Simulation summary

* cubic HfNi4Au (#216): HISS minimum optical phonon frequency ω_min at the Γ point (imaginary modes negative) 127.1 cm-1
* orthorhombic HfPdGeSi (#31): r2SCAN meta-GGA minimum optical phonon frequency ω_min at the Γ point (imaginary modes negative) 73.18 cm-1
* beta-hafnium molybdate, -1% (001) biaxial strain: PET-MAD-S 1.6 (machine-learned potential) minimum optical phonon frequency ω_min at the Γ point (imaginary modes negative) 68.00 cm-1
* tetragonal AlBN2 (#115), +1.5% (110) biaxial strain: r2SCAN meta-GGA minimum optical phonon frequency ω_min at the Γ point (imaginary modes negative) 432.1 cm-1, isotropic average of the lattice thermal conductivity tensor at room temperature 79.94 W/mK, κ_L perpendicular to c at room temperature 85.59 W/mK, isotopically pure lattice thermal conductivity κ_pure at room temperature, averaged over x, y and z 81.89 W/mK
* hexagonal ScSeH (#187): DFT (PBEsol) minimum optical phonon frequency ω_min at the Γ point (imaginary modes negative) 245.2 cm-1
* trigonal Fe7Al2 (#164): CHGNet 0.3.0 (machine-learned potential) minimum optical phonon frequency ω_min at the Γ point (imaginary modes negative) 66.52 cm-1
* monoclinic Cs2RbTlPd2S4 (#8), +1.12% shear, axes [001] and [010]: DFT (PBEsol) minimum optical phonon frequency ω_min at the Γ point (imaginary modes negative) 32.94 cm-1
* rutile GeO2 (P42/mnm), +3% shear strain between [001] and [110]: HSE12s minimum optical phonon frequency ω_min at the Γ point (imaginary modes negative) 181.0 cm-1
* CsLiGeF6 (P312): DFT (PBEsol) minimum optical phonon frequency ω_min at the Γ point (imaginary modes negative) 49.75 cm-1, one-third of the trace of the high-frequency dielectric tensor 2.009, zero-frequency electronic refractive index (directional average) 1.417, optical anisotropy Δn (n_e − n_o) 0.012
* monoclinic GaSeBr (#11): DFT-LDA minimum optical phonon frequency ω_min at the Γ point (imaginary modes negative) 44.53 cm-1
* trigonal ordered GeS0.5SeTe0.5 (#156), in the Pt2SSe2Te lattice: r²SCAN+rVV10 minimum optical phonon frequency ω_min at the Γ point (imaginary modes negative) 41.43 cm-1
* Ru2Rh (P-6m2): r2SCAN meta-GGA minimum optical phonon frequency ω_min at the Γ point (imaginary modes negative) 83.70 cm-1